Simulation summary

formula; space group; case; method; volume per atom [Å^3/atom]
HfPtS4; P-3m1, trigonal; -; rVV10; 21
A15 V3Ga; Pm-3n, cubic; +3% biaxial strain in the (001) plane; DFT-PBEsol; 14